Computed values

Formula; Space group; System; Functional; Result
ReSSe; -; two-dimensional crystal; r2SCAN meta-GGA; density of states at the Fermi level 0.574 states/eV per atom
Ag₂O; Fm-3m; same cell size and shape as Na₂O; DFT-LDA; "density of states at the Fermi level 0.846 states/eV per atom; average v_F 1.155 10⁵ m/s; C11 255.1 GPa; C12 153.8 GPa; C44 -9.78 GPa"